DFT results

Within B3LYP-D4/C-PCM with no outer waters, [Ti(C<sub>5</sub>H<sub>7</sub>O<sub>2</sub>)<sub>2</sub>(H<sub>2</sub>O)<sub>2</sub>]²⁺ dissolved in water (octahedral, singlet, ligand bound by 4 carbonyl O; ligand, in any protonation state: acetylacetonate) is found to have a shortest bond length from Ti to the ligand's carbonyl O of 1.861 Å, a longest bond length from Ti to the ligand's carbonyl O of 1.955 Å, a shortest bond length from Ti to water of 2.071 Å and a longest bond length from Ti to water of 2.091 Å.